First-principles data

Experimentally, undoped TiO2 (phase not stated) has a band gap of 3.0 eV (bulk).
Task: estimate the LDA+U result for nitrogen on the oxygen site (site 1 of 2) in TiO$_{2}$ (titania) in No. 74 (12.5% N doping, +3% biaxial strain in the (100) plane).
Answer: calculated widest gap near the Fermi level 1.423 eV and calculated gap between filled and empty levels 0.000 eV

Experimentally, Mg0.5Zn0.5O (alloy) has a band gap of 4.5 eV (film, metastable solid solution).
Q: What does DFT-LDA give for indium on the zinc site (site 2 of 3) in MgZnO$_{2}$ in No. 8 (sublattice concentration 1/9)?
A: The calculated widest gap near the Fermi level is 1.460 eV and the calculated gap between filled and empty levels is 0.000 eV.

Task: estimate the PBE+D3 result for bismuth on the germanium site (site 1 of 3) in Si$_{3}$Ge$_{3}$N$_{8}$ in No. 6 (sublattice concentration 1/6) (remark: doubtful: the moment doesn't fit the electron count, so bands are partly filled on this k-mesh).
Answer: calculated widest gap near the Fermi level 1.208 eV and calculated gap between filled and empty levels 0.000 eV

When undoped SiO2 (amorphous, fused silica) is measured, the band gap is 8.7 eV.
Task: estimate the PBE0@PBE result for boron on the silicon site in alpha-cristobalite silicon dioxide (12.5% B substitution).
Answer: calculated widest gap near the Fermi level 6.425 eV, calculated gap between filled and empty levels 1.627 eV, net spin moment of the cell 1 μB and largest spin moment on one atom 0.140 μB